Simulation summary

3R-InCuO2, nickel atom occupying an indium lattice site, substituted fraction x = 1/7; r2SCAN meta-GGA; length of lattice vector a 3.261 Å; unit-cell edge length c 17.38 Å; doped-site bond distance d_avg, averaged over the 6 nearest neighbours 2.088 Å; relative variation of the volume per atom -3.066 %
LaPdAgAl2 (space group Cmme), Ga substituting for Al (5-fold site), 1 in 12; r2SCAN meta-GGA; length of lattice vector a 6.250 Å; b lattice parameter 6.255 Å; unit-cell edge length c 10.53 Å; doped-site bond distance d_avg, averaged over the 5 nearest neighbours 2.555 Å; relative variation of the volume per atom -0.120 %
Sn2Ru (space group I4/mcm), bismuth atom occupying a ruthenium lattice site, Bi doping level: 25%; r2SCAN meta-GGA; length of lattice vector a 6.637 Å; unit-cell edge length c 5.993 Å; doped-site bond distance d_avg, averaged over the 10 nearest neighbours 3.101 Å; relative variation of the volume per atom 12.07 %
Li2CsH3O3 (space group P2_1/m), potassium atom occupying a cesium lattice site, substituted fraction x = 1/4; HSE06 hybrid DFT; length of lattice vector a 6.252 Å; b lattice parameter 5.264 Å; unit-cell edge length c 6.350 Å; doped-site bond distance d_avg, averaged over the 28 nearest neighbours 3.219 Å; relative variation of the volume per atom -4.665 %
InZnAgSe3 (space group Cm); r2SCAN meta-GGA; length of lattice vector a 13.93 Å; b lattice parameter 4.155 Å; unit-cell edge length c 6.018 Å
PbO2 (space group Pnma); r2SCAN meta-GGA; length of lattice vector a 8.088 Å; b lattice parameter 3.511 Å; unit-cell edge length c 5.632 Å
YRh2PtB (space group P2/m), La substituting for Y, 1 in 6; r2SCAN meta-GGA; length of lattice vector a 4.203 Å; b lattice parameter 4.234 Å; unit-cell edge length c 4.234 Å; doped-site bond distance d_avg, averaged over the 12 nearest neighbours 3.037 Å; relative variation of the volume per atom 1.099 %
eta-carbide-type Cu2Ti4O, niobium atom occupying a copper lattice site, substituted fraction x = 1/8; r2SCAN meta-GGA; length of lattice vector a 11.46 Å; doped-site bond distance d_avg, averaged over the 12 nearest neighbours 2.744 Å; relative variation of the volume per atom 1.909 %
In3Ga3SSe5 (space group Cm); HSE06+D3; length of lattice vector a 17.05 Å; b lattice parameter 3.851 Å; unit-cell edge length c 12.14 Å; crystallographic density D_x 4.994 g/cc; mean nearest-neighbour distance 2.488 Å; conventional-cell β 125.1 deg
Sn2CaBaO6 (space group Pmn2_1), nitrogen atom occupying an oxygen lattice site (site 1 of 4), substituted fraction x = 1/24; DFT (PBEsol); length of lattice vector a 8.078 Å; b lattice parameter 5.786 Å; unit-cell edge length c 5.723 Å; doped-site bond distance d_avg, averaged over the 2 nearest neighbours 2.095 Å; relative variation of the volume per atom 0.533 %
SnTi4N2O (space group Amm2); r2SCAN meta-GGA; length of lattice vector a 11.83 Å; b lattice parameter 3.064 Å; unit-cell edge length c 5.304 Å; crystallographic density D_x 6.121 g/cc; mean nearest-neighbour distance 2.204 Å; average distance from Sn to its 12 nearest neighbors 2.998 Å
MnNbAs (space group P-62m); r2SCAN meta-GGA (remark: not the ground state); length of lattice vector a 6.616 Å; unit-cell edge length c 3.663 Å
TiAlCuS4 (space group Imma); r2SCAN meta-GGA; length of lattice vector a 6.977 Å; b lattice parameter 7.046 Å; unit-cell edge length c 10.06 Å
ZnAg2Mg5 (space group Pbam); r2SCAN meta-GGA; length of lattice vector a 5.863 Å; b lattice parameter 11.27 Å; unit-cell edge length c 4.557 Å
D019 Ir3W, antimony atom occupying a tungsten lattice site, Sb doping level: 16.7%; r2SCAN meta-GGA; length of lattice vector a 5.525 Å; unit-cell edge length c 4.421 Å; doped-site bond distance d_avg, averaged over the 12 nearest neighbours 2.790 Å; relative variation of the volume per atom 1.132 %
NbTaAsP (space group Cc), germanium atom occupying an arsenic lattice site (site 1 of 2), substituted fraction x = 1/8; r2SCAN meta-GGA; length of lattice vector a 9.618 Å; b lattice parameter 9.616 Å; unit-cell edge length c 6.238 Å; doped-site bond distance d_avg, averaged over the 6 nearest neighbours 2.633 Å; relative variation of the volume per atom -0.019 %